According to transition-state theory on ωB97M(2)//PBE0-D3(BJ), the gas-phase reaction HfF4 + H2O → HfF3(OH) + HF (remark: not checked against measurements; the saddle lies below the separated products; the barrier from the reactants' complex may be much higher) has a log10 of the effective first-order rate constant in s⁻¹ for 100 Pa of coreactant at 200 °C of 2.9, a log10 of the effective first-order rate constant in s⁻¹ for 100 Pa of coreactant at 300 °C of 3.0 and a log10 of the effective first-order rate constant in s⁻¹ for 100 Pa of coreactant at 400 °C of 3.1.
According to transition-state theory on ωB97M(2)//PBE0-D3(BJ), the gas-phase reaction SiH(NMe2)3 + NH3 → SiH(NH2)(NMe2)2 + HNMe2 (remark: not checked against measurements; the barrier from the reactants' complex may be much higher) has a log10 of the effective first-order rate constant in s⁻¹ for 100 Pa of coreactant at 200 °C of -11.1, a log10 of the effective first-order rate constant in s⁻¹ for 100 Pa of coreactant at 300 °C of -8.9 and a log10 of the effective first-order rate constant in s⁻¹ for 100 Pa of coreactant at 400 °C of -7.3.
At the transition-state theory on ωB97M(2)//PBE0-D3(BJ) level, the gas-phase reaction Ta(OEt)5 + NH3 → Ta(NH2)(OEt)4 + EtOH (remark: not checked against measurements; the saddle lies below the separated products; the barrier from the reactants' complex may be much higher) shows a log10 of the effective first-order rate constant in s⁻¹ for 100 Pa of coreactant at 200 °C of 0.1, a log10 of the effective first-order rate constant in s⁻¹ for 100 Pa of coreactant at 300 °C of 0.4 and a log10 of the effective first-order rate constant in s⁻¹ for 100 Pa of coreactant at 400 °C of 0.7.
According to transition-state theory on CCSD(T)//PBE0-D3(BJ), the gas-phase reaction TiCp2Cl2 + HF → TiCp2FCl + HCl (remark: not checked against measurements; the barrier from the reactants' complex may be much higher) has a log10 of the effective first-order rate constant in s⁻¹ for 100 Pa of coreactant at 200 °C of -2.7, a log10 of the effective first-order rate constant in s⁻¹ for 100 Pa of coreactant at 300 °C of -1.7 and a log10 of the effective first-order rate constant in s⁻¹ for 100 Pa of coreactant at 400 °C of -1.1.
According to transition-state theory on r2SCAN-D4//PBE0-D3(BJ), the gas-phase reaction Sn(OtBu)4 + HF → SnF(OtBu)3 + tBuOH (remark: not checked against measurements; the saddle lies below the separated products; the reactants first form a complex; the barrier from the reactants' complex may be much higher) has a log10 of the effective first-order rate constant in s⁻¹ for 100 Pa of coreactant at 200 °C of 6.5, a log10 of the effective first-order rate constant in s⁻¹ for 100 Pa of coreactant at 300 °C of 5.9 and a log10 of the effective first-order rate constant in s⁻¹ for 100 Pa of coreactant at 400 °C of 5.4.
At the transition-state theory on r2SCAN-D4//PBE0-D3(BJ) level, the gas-phase reaction Ir(allyl)(CO)2 + NH3 → Ir(NH2)(CO)2 + propene (remark: not checked against measurements; the saddle lies below the separated products; the barrier from the reactants' complex may be much higher) shows a log10 of the effective first-order rate constant in s⁻¹ for 100 Pa of coreactant at 200 °C of -2.0, a log10 of the effective first-order rate constant in s⁻¹ for 100 Pa of coreactant at 300 °C of -1.2 and a log10 of the effective first-order rate constant in s⁻¹ for 100 Pa of coreactant at 400 °C of -0.6.
According to transition-state theory on r2SCAN-D4//PBE0-D3(BJ), the gas-phase reaction SnCl4 + NH3 → SnCl3(NH2) + HCl (remark: not checked against measurements; the saddle lies below the separated products; the barrier from the reactants' complex may be much higher) has a log10 of the effective first-order rate constant in s⁻¹ for 100 Pa of coreactant at 200 °C of -2.3, a log10 of the effective first-order rate constant in s⁻¹ for 100 Pa of coreactant at 300 °C of -1.4 and a log10 of the effective first-order rate constant in s⁻¹ for 100 Pa of coreactant at 400 °C of -0.7.
According to transition-state theory on ωB97M(2)//PBE0-D3(BJ), the gas-phase reaction MgMe2 + H2O → MgMe(OH) + CH4 (remark: not checked against measurements; the reactants first form a complex; the barrier from the reactants' complex may be much higher) has a log10 of the effective first-order rate constant in s⁻¹ for 100 Pa of coreactant at 200 °C of 6.6, a log10 of the effective first-order rate constant in s⁻¹ for 100 Pa of coreactant at 300 °C of 6.1 and a log10 of the effective first-order rate constant in s⁻¹ for 100 Pa of coreactant at 400 °C of 5.8.
At the transition-state theory on ωB97M-V//PBE0-D3(BJ) level, the gas-phase reaction TeEt2 + H2O → TeEt(OH) + C2H6 (remark: not checked against measurements; the barrier from the reactants' complex may be much higher) shows a log10 of the effective first-order rate constant in s⁻¹ for 100 Pa of coreactant at 200 °C of -26.6, a log10 of the effective first-order rate constant in s⁻¹ for 100 Pa of coreactant at 300 °C of -21.5 and a log10 of the effective first-order rate constant in s⁻¹ for 100 Pa of coreactant at 400 °C of -17.8.
According to transition-state theory on ωB97M(2)//PBE0-D3(BJ), the gas-phase reaction Bi(NEt2)3 + H2O → Bi(NEt2)2(OH) + HNEt2 (remark: not checked against measurements; the reactants first form a complex; the barrier from the reactants' complex may be much higher) has a log10 of the effective first-order rate constant in s⁻¹ for 100 Pa of coreactant at 200 °C of 1.8, a log10 of the effective first-order rate constant in s⁻¹ for 100 Pa of coreactant at 300 °C of 1.8 and a log10 of the effective first-order rate constant in s⁻¹ for 100 Pa of coreactant at 400 °C of 1.9.
At the transition-state theory on PBE0-D3(BJ) level, the gas-phase reaction SiMe(NMe2)3 + H2O → SiMe(NMe2)2(OH) + HNMe2 (remark: not checked against measurements; the barrier from the reactants' complex may be much higher) shows a log10 of the effective first-order rate constant in s⁻¹ for 100 Pa of coreactant at 200 °C of -8.4, a log10 of the effective first-order rate constant in s⁻¹ for 100 Pa of coreactant at 300 °C of -6.6 and a log10 of the effective first-order rate constant in s⁻¹ for 100 Pa of coreactant at 400 °C of -5.3.
At the transition-state theory on r2SCAN-D4//PBE0-D3(BJ) level, the gas-phase reaction Zr(OiPr)4 + H2O → Zr(OH)(OiPr)3 + iPrOH (remark: not checked against measurements; the saddle lies below the separated products; a structure keeps a stray imaginary mode; the reactants first form a complex; the barrier from the reactants' complex may be much higher) shows a log10 of the effective first-order rate constant in s⁻¹ for 100 Pa of coreactant at 200 °C of 2.4, a log10 of the effective first-order rate constant in s⁻¹ for 100 Pa of coreactant at 300 °C of 2.0 and a log10 of the effective first-order rate constant in s⁻¹ for 100 Pa of coreactant at 400 °C of 1.8.
At the transition-state theory on ωB97M(2)//PBE0-D3(BJ) level, the gas-phase reaction Sb(OiPr)3 + NH3 → Sb(NH2)(OiPr)2 + iPrOH (remark: not checked against measurements; the barrier from the reactants' complex may be much higher) shows a log10 of the effective first-order rate constant in s⁻¹ for 100 Pa of coreactant at 200 °C of -5.1, a log10 of the effective first-order rate constant in s⁻¹ for 100 Pa of coreactant at 300 °C of -3.8 and a log10 of the effective first-order rate constant in s⁻¹ for 100 Pa of coreactant at 400 °C of -2.9.
At the transition-state theory on CCSD(T)//PBE0-D3(BJ) level, the gas-phase reaction Te(OtBu)2 + NH3 → Te(NH2)(OtBu) + tBuOH (remark: not checked against measurements; the barrier from the reactants' complex may be much higher) shows a log10 of the effective first-order rate constant in s⁻¹ for 100 Pa of coreactant at 200 °C of -8.1, a log10 of the effective first-order rate constant in s⁻¹ for 100 Pa of coreactant at 300 °C of -6.3 and a log10 of the effective first-order rate constant in s⁻¹ for 100 Pa of coreactant at 400 °C of -5.0.
According to transition-state theory on ωB97M(2)//PBE0-D3(BJ), the gas-phase reaction Ge(hmds)2 + NH3 → Ge(NH2)(hmds) + SiMe3(NHSiMe3) (hmds: bis(trimethylsilyl)amido) (remark: not checked against measurements; the barrier from the reactants' complex may be much higher) has a log10 of the effective first-order rate constant in s⁻¹ for 100 Pa of coreactant at 200 °C of -2.5, a log10 of the effective first-order rate constant in s⁻¹ for 100 Pa of coreactant at 300 °C of -1.7 and a log10 of the effective first-order rate constant in s⁻¹ for 100 Pa of coreactant at 400 °C of -1.1.
At the transition-state theory on ωB97M(2)//PBE0-D3(BJ) level, the gas-phase reaction ZrCp2Cl2 + NH3 → ZrCpCl2(NH2) + CpH (remark: not checked against measurements; the barrier from the reactants' complex may be much higher) shows a log10 of the effective first-order rate constant in s⁻¹ for 100 Pa of coreactant at 200 °C of -14.2, a log10 of the effective first-order rate constant in s⁻¹ for 100 Pa of coreactant at 300 °C of -11.3 and a log10 of the effective first-order rate constant in s⁻¹ for 100 Pa of coreactant at 400 °C of -9.2.
According to transition-state theory on r2SCAN-D4//PBE0-D3(BJ), the gas-phase reaction Zr(OMe)4 + H2O → Zr(OH)(OMe)3 + MeOH (remark: not checked against measurements; the saddle lies below the separated products; the reactants first form a complex; the barrier from the reactants' complex may be much higher) has a log10 of the effective first-order rate constant in s⁻¹ for 100 Pa of coreactant at 200 °C of 4.8, a log10 of the effective first-order rate constant in s⁻¹ for 100 Pa of coreactant at 300 °C of 4.6 and a log10 of the effective first-order rate constant in s⁻¹ for 100 Pa of coreactant at 400 °C of 4.4.
At the transition-state theory on ωB97M(2)//PBE0-D3(BJ) level, the gas-phase reaction SiMe4 + H2S → SiMe3(SH) + CH4 (remark: not checked against measurements; the barrier from the reactants' complex may be much higher) shows a log10 of the effective first-order rate constant in s⁻¹ for 100 Pa of coreactant at 200 °C of -21.9, a log10 of the effective first-order rate constant in s⁻¹ for 100 Pa of coreactant at 300 °C of -17.5 and a log10 of the effective first-order rate constant in s⁻¹ for 100 Pa of coreactant at 400 °C of -14.4.
According to transition-state theory on r2SCAN-D4//PBE0-D3(BJ), the gas-phase reaction SiH2(NMe2)2 + NH3 → SiH(NH2)(NMe2)2 + H2 (remark: not checked against measurements; the barrier from the reactants' complex may be much higher) has a log10 of the effective first-order rate constant in s⁻¹ for 100 Pa of coreactant at 200 °C of -12.6, a log10 of the effective first-order rate constant in s⁻¹ for 100 Pa of coreactant at 300 °C of -10.1 and a log10 of the effective first-order rate constant in s⁻¹ for 100 Pa of coreactant at 400 °C of -8.4.
At the transition-state theory on CCSD(T)//PBE0-D3(BJ) level, the gas-phase reaction SeF2 + NH3 → SeF(NH2) + HF (remark: not checked against measurements; the barrier from the reactants' complex may be much higher) shows a log10 of the effective first-order rate constant in s⁻¹ for 100 Pa of coreactant at 200 °C of -8.8, a log10 of the effective first-order rate constant in s⁻¹ for 100 Pa of coreactant at 300 °C of -6.9 and a log10 of the effective first-order rate constant in s⁻¹ for 100 Pa of coreactant at 400 °C of -5.5.
According to transition-state theory on CCSD(T)//PBE0-D3(BJ), the gas-phase reaction TiBr4 + H2O → TiBr3(OH) + HBr (remark: not checked against measurements; the barrier from the reactants' complex may be much higher) has a log10 of the effective first-order rate constant in s⁻¹ for 100 Pa of coreactant at 200 °C of -2.0, a log10 of the effective first-order rate constant in s⁻¹ for 100 Pa of coreactant at 300 °C of -1.0 and a log10 of the effective first-order rate constant in s⁻¹ for 100 Pa of coreactant at 400 °C of -0.3.
According to transition-state theory on r2SCAN-D4//PBE0-D3(BJ), the gas-phase reaction WOF4 + H2 → W(O)HF3 + HF (remark: not checked against measurements) has a log10 of the effective first-order rate constant in s⁻¹ for 100 Pa of coreactant at 200 °C of -13.2, a log10 of the effective first-order rate constant in s⁻¹ for 100 Pa of coreactant at 300 °C of -10.1 and a log10 of the effective first-order rate constant in s⁻¹ for 100 Pa of coreactant at 400 °C of -8.0.
At the transition-state theory on CCSD(T)//PBE0-D3(BJ) level, the gas-phase reaction SiMe2(OMe)2 + HF → SiMe2F(OMe) + MeOH (remark: not checked against measurements; the barrier from the reactants' complex may be much higher) shows a log10 of the effective first-order rate constant in s⁻¹ for 100 Pa of coreactant at 200 °C of -4.9, a log10 of the effective first-order rate constant in s⁻¹ for 100 Pa of coreactant at 300 °C of -3.6 and a log10 of the effective first-order rate constant in s⁻¹ for 100 Pa of coreactant at 400 °C of -2.7.
According to transition-state theory on r2SCAN-D4//PBE0-D3(BJ), the gas-phase reaction POCl3 + NH3 → POCl2(NH2) + HCl (remark: not checked against measurements; the barrier from the reactants' complex may be much higher) has a log10 of the effective first-order rate constant in s⁻¹ for 100 Pa of coreactant at 200 °C of -7.4, a log10 of the effective first-order rate constant in s⁻¹ for 100 Pa of coreactant at 300 °C of -5.6 and a log10 of the effective first-order rate constant in s⁻¹ for 100 Pa of coreactant at 400 °C of -4.4.